{"formula": "Mg5Rh6Cu(001) slab", "sg": "Immm, orthorhombic", "case": "19.4 Å thick film", "xc": "WC", "remark": "doubtful: it includes the strain energy of another functional's geometry", "E_surf [J/m^2]": 1.80}